DFT results

Within r²SCAN + T-matrix and Boltzmann transport, Mn on the Si site in 4H-silicon carbide (orientation-averaged, quasicubic silicon position in the 4H lattice, net charge -2, 5 unpaired e⁻, defect conc. 1 x 10^20 cm^-3, free-carrier scattering not included) (remark: this method missed its lab check on dopants that give free carriers; leaves out scattering by the defect's spin or reorientation) is found to have a κ_lat at 300 K with the defects modeled as pure mass disorder of 288 W m-1 K-1.
Within PBEsol (partly with r²SCAN force constants) + T-matrix and Boltzmann transport, substitutional Ca in cubic diamond (carbon) (q = -2, defect density 1×10²⁰ cm⁻³, without phonon-carrier scattering) (remark: the same calculation in r2SCAN missed its lab check on dopants that give free carriers; from a small supercell, whose images affect the defect strongly) is found to have a κ_lat at 300 K with the defects modeled as pure mass disorder of 821 W m-1 K-1 and a κ_lat at 300 K with the defect modeled as a pure force-constant perturbation of 513 W m-1 K-1.